Simulation summary

the (010) FeCo<sub>3</sub>Pt surface (space group #11) (5.4 Å film) was studied in PBEsol, where its surface energy γ equals 2.65 J m⁻². Within HSE06, the (11-20) Co<sub>3</sub>Ni surface (space group #166) (3.7 Å film) is found to have a theoretical band-gap energy of 0.00 eV. A Nb-on-Cd substitution in stannite copper cadmium tin sulfide (1 in 4) was studied in WC (remark: doubtful: it includes the strain energy of another functional's geometry), where its ΔE<sub>sub</sub> equals 0.37 eV. TaZn2Ga4 (space group I4/mmm) was studied in r²SCAN, where its a equals 5.529 Å and its lattice parameter c equals 7.652 Å. Within HSE06, neutral antisite Sb on the Te sublattice (next to 3 Ge and 3 Sb) in InSbGeTe<sub>4</sub> (space group #160) (28-atom cell) is found to have a theoretical largest gap near E<sub>F</sub> of 0.365 eV and a theoretical HOMO-LUMO energy gap ΔE<sub>HL</sub> of 0.000 eV. Within LDA, the (10-10) FeGa<sub>2</sub>Al<sub>6</sub> surface (space group #189) (12.1 Å film) (remark: doubtful: it includes the strain energy of another functional's geometry) is found to have a surface energy γ of 1.16 J m⁻². the (001) HgCd<sub>2</sub> surface (space group #139) (8.7 Å film) was studied in r²SCAN (remark: doubtful), where its vacuum work function equals 3.82 eV. Neutral antisite Y on the Ga sublattice in Y<sub>3</sub>NiGa<sub>3</sub>Sn<sub>2</sub> (space group #157) (27-atom cell) was studied in r2SCAN+SOC, where its density of states N(E) averaged over approximately E<sub>F</sub> ± 0.4 eV equals 0.462 states/eV per atom. A (101) thin film of W<sub>2</sub>Mo (about 12 Å thick ({310} on the underlying cubic axes), with V for the outermost W) was studied in optB86b-vdW, where its vacuum work function equals 4.00 eV. Within PBEsol+DMFT, Mn<sub>2</sub>CoGe (space group #216) is found to have a maximum long-time d-shell magnetic moment in the paramagnetic phase of 3.321 μB and a maximum instantaneous local moment of a d shell of 3.525 μB. Within PBEsol, a Ga-on-Pt substitution (site 2 of 3) in Pt<sub>3</sub>Al (space group #127) (1 in 24) is found to have a density of states N(E) averaged over approximately E<sub>F</sub> ± 0.4 eV of 0.435 states/eV per atom. Within PBEsol, a neutral Ba monovacancy in Ba<sub>2</sub>ZrRuO<sub>6</sub> (space group #225) (30-atom cell) is found to have a density of states N(E) averaged over approximately E<sub>F</sub> ± 0.4 eV of 0.292 states/eV per atom, a DOS spin polarization near E<sub>F</sub> of 1.99 %, a total spin moment per cell of 7.75 μB and a maximum atom-resolved spin moment of 1.406 μB. Within HISS, the (0001) Ag<sub>6</sub>Al surface (space group #148) (9.3 Å film) (remark: doubtful: it includes the strain energy of another functional's geometry) is found to have a surface energy γ of 0.89 J m⁻². TiPd<sub>4</sub> (space group #87) was studied in r2SCAN+SOC, where its average volume per atom equals 14.9 Å3/atom. A N-on-O substitution in ScCuOS (space group #166) (1 in 8) was studied in r2SCAN+D3(BJ)-ATM, where its ΔE<sub>sub</sub> equals 3.94 eV. TiPd<sub>2</sub>Sn (space group #139) was studied in PBEsol, where its bulk elastic modulus equals 166 GPa. Pb<sub>3</sub>Ti<sub>2</sub>SnO<sub>9</sub> (space group #25) was studied in HSE06, where its theoretical largest gap near E<sub>F</sub> equals 3.241 eV and its theoretical HOMO-LUMO energy gap ΔE<sub>HL</sub> equals 3.241 eV. Within r²SCAN, ZrTaAu<sub>8</sub> (space group #65) is found to have a density of states N(E) averaged over approximately E<sub>F</sub> ± 0.4 eV of 0.487 states/eV per atom. ZnMoF<sub>6</sub> (space group #12) was studied in rVV10, where its lowest zone-center optical phonon frequency (negative if imaginary) equals -204.2 cm-1. Mg2RuIrZn2 (space group Pm) was studied in PBEsol, where its net magnetization equals 0.07 μ_B/atom. Within HSE06, a S-on-Cl substitution (site 4 of 4) in KMo<sub>2</sub>O<sub>2</sub>Cl<sub>7</sub> (space group #15) (1 in 14) is found to have a theoretical largest gap near E<sub>F</sub> of 2.517 eV, a theoretical HOMO-LUMO energy gap ΔE<sub>HL</sub> of 2.517 eV, a total spin moment per cell of 3 μB and a maximum atom-resolved spin moment of 0.465 μB. Within TM, the (110) TiPt<sub>2</sub>Cu surface (space group #123) (4.6 Å film) (remark: doubtful: it includes the strain energy of another functional's geometry) is found to have a surface energy γ of 1.89 J m⁻². Within PBEsol, a (010) film of Fe2PVO7 (about 8 Å thick ({11-20} on the underlying hexagonal axes)) is found to have an EA of 5.03 eV. Within PBEsol+DMFT, a neutral Se monovacancy (site 2 of 3) in Hf<sub>2</sub>VS<sub>3</sub>Se<sub>3</sub> (space group #1) (36-atom cell) is found to have a maximum long-time d-shell magnetic moment in the paramagnetic phase of 1.878 μB and a maximum instantaneous local moment of a d shell of 2.387 μB.